formula & system & theory & remark & shortest Si–N bond length [angstrom] & max. Si-N bond distance [angstrom] & Si–N bond length to the adsorbate [angstrom] \\
\hline
bare β-Si3N4(0001) & surface Si atom (bonded to 3 N, and to N of the adsorbate; 0.4 Å below the adsorbate-free surface's top heavy atom) beside intact adsorbed NF3, coverage 0.67 per nm² & r²SCAN+rVV10 & the surface is metastable, as it has a lower form; at best metastable, as a reacted form is lower & 1.60 & 1.76 & 2.16 \\